Calculated properties

We ran r²SCAN on a Ga atom (bonded to 4 O at 1.83 to 1.98 Å) in amorphous InGaZnO4 of low density (5.53 g/cm³) (defect-free, quenched sample 6) (remark: such values missed their lab check; a learned potential made the glass) and found that its ⁷¹Ga NMR quadrupolar coupling parameter C_Q is 21.3 MHz and its electric-field-gradient (EFG) asymmetry η is 0.60.